[DFT-r2SCAN] W2SeS3 (Pm): hole polaron binding energy (Fröhlich model) = 0.3 meV, Fröhlich polaron binding energy Ep (electron) = 0.2 meV
[r2SCAN+rVV10] GaSiAsS (P3m1), absolute temperature 300 K: median speed of heat-carrying phonons along the lowest-κ direction = 1.2 km s⁻¹, median τph (heat carriers, lowest-κ direction) = 85 ps